Calculated properties

One H2O molecule in a-GeO₂ (most favorable site in one cell, center to nearest glass atom 2.4 Å before insertion, shortest contact after insertion 1.77 Å for H–O) was studied in r2SCAN+rVV10 (remark: not checked against measurements; a learned potential made the glass), where its solution energy (from the free gas, negative if bound) equals -0.95 eV and its zero-point correction to the solution energy equals 0.12 eV.

Within HSE06, a nitrogen–germanium defect pair (NO–GeAl) in alpha-Al₂O₃ (charge -1, spin 1/2, about C1 symmetry, nucleus: Al with 6 O at 1.82 to 1.99 Å, 3.59 Å from the atom with the most spin) (remark: this charge is never the stable one) is found to have a quadrupole coupling eQVzz/h of ²⁷Al of -3.37 MHz, a field-gradient asymmetry η of 0.88, a net spin on the atom (in its Voronoi cell) of 0.003 electrons, a net s spin on the atom (in its PAW sphere) of 0.001 electrons, a net p spin on the atom (in its PAW sphere) of 0.001 electrons and a net d spin on the atom (in its PAW sphere) of 0.001 electrons.

Within r2SCAN+rVV10, cerium-doped HfO₂ in the polar Pca2_1 phase, Ce on 6.25% of cation sites (epitaxially strained to the (001) plane of the polar phase at +3% biaxial strain, in its own lowest-energy orientation, single Hf₃₀Ce₂O₆₄ SQS) is found to have a mean Bader charge of Ce of 2.42 e, a mean Bader charge of Hf of 2.73 e and a mean Bader charge of O of -1.36 e.

Within r2SCAN+rVV10, HfO₂:Sc,H (Pbcn, Sc cation fraction 6.25%, H anion fraction 3.12%) (zero stress, one Hf₃₀Sc₂O₆₂H₂ special quasirandom structure (SQS)) (remark: not checked against measurements) is found to have an energy relative to the polar Pca21 phase of 80.3 meV per formula unit.

Within optB88-vdW//rev-vdW-DF2, the elementary step AlH(CH₃)₂* ⟶ AlH(CH₃)* + CH₃* on Al₃Ti(110) (Al termination) precovered with 3.6 N(CH₃)₂/nm² (supercell area of 1.4 nm²) (remark: the same calculation in rev-vdW-DF2 missed its lab check on clean surfaces' barriers; the layer rearranges into a higher form than its reference, and a lower one may exist; the saddle has no imaginary mode on a rigid slab) is found to have a reverse activation barrier from the separately adsorbed products of 0.53 eV.

An oxygen–zirconium defect pair (Oᵢ–Zr_Y) in cubic Y₂O₃ (charge 0, spin 1/2, on the Y site with 6 O at a mean 2.28 Å, about C1 symmetry, nucleus: Y with 7 O at 2.23 to 2.52 Å, 2.52 Å from the atom with the most spin) was studied in PBEsol on HSE06 geometries (remark: this charge is never the stable one; the isotropic part lacks core polarization), where its isotropic ⁸⁹Y hyperfine coupling a equals 1.08 MHz and its axial ⁸⁹Y hyperfine coupling b (A∥ = a + 2b) equals -1.24 MHz.

An ordered monolayer of the phosphonic acid C11H23O3P (R-PO(OH)2 → RPO3H* + H*, R = undec-10-enyl, H* on a surface anion) on anatase-type TiO₂ with a clean exposed (101) plane (molecular coverage 3.45 nm⁻², 2 per periodic cell) was studied in r2SCAN+rVV10 on rev-vdW-DF2 geometries (remark: not checked against measurements), where its reaction energy per molecule (from the uncoated surface and the gas, negative if favourable) equals -3.13 eV.

an isolated Ga adatom on the bare InAs(110) surface was studied in PBEsol (remark: the same calculation in r2SCAN+rVV10 missed its lab check on barriers), where its hopping diffusion barrier in the easiest direction equals 0.375 eV and its hopping diffusion barrier in the second easiest direction equals 0.636 eV.

Within r2SCAN, an In atom (bonded to 5 O at 2.02 to 2.31 Å) in amorphous InGaZnO_x (In/Ga/Zn molar ratio 3/1/1) (defect-free quenched configuration #7) (remark: such values missed their lab check, which had only other elements; a learned potential made the glass) is found to have a quadrupole coupling C_Q of ¹¹⁵In of 251 MHz and a field-gradient asymmetry η of 0.68.

Within r2SCAN, interstitial rhodium (Rhᵢ) diffusion in TaC (Fm3̄m, cubic) is found to have a Bader charge of Rh (in the lowest state) of -0.27 e, a magnetic moment of Rh (in the lowest state) of 0 μB, a relaxation volume (in the lowest state) of 24.2 Å³, a shortest Rh-C distance (in the lowest state) of 2.07 Å and a shortest Rh-Ta distance (in the lowest state) of 2.35 Å.

the parallel AbC AbbA stacking of a GaSe-prototype AlSe layer on a HfSe₂ layer (stacking sequence read from the bottom up, capital letters denote anions, lattice-matched by strain) was studied in rev-vdW-DF2 with spin-orbit coupling (remark: not checked against measurements), where its valence band maximum relative to the vacuum above (at Γ) equals -5.423 eV, its share of the valence band maximum on layer 1 from the bottom equals 100 %, its share of the valence band maximum on layer 2 from the bottom equals 0.00 %, its conduction band minimum relative to the vacuum above (at M) equals -5.080 eV, its share of the conduction band minimum on layer 1 from the bottom equals 99 % and its share of the conduction band minimum on layer 2 from the bottom equals 1 %.

the aqueous ligand substitution [ReO₃(OH)(H₂O)] + C₂H₄O₂ → [ReO₃(C₂H₄O₂)(OH)] + H₂O (ligand, in any protonation state: acetate) was studied in ωB97M-V/SMD//B3LYP-D4 with 12 explicit outer waters (remark: not checked against measurements, and ωB97M-V/SMD's mean absolute error on binding constants is 2.5 log units; a species may have a lower form), where its log10 of the equilibrium constant at 25 °C equals -1.7 and its standard Gibbs energy of reaction at 25 °C equals 9.5 kJ/mol.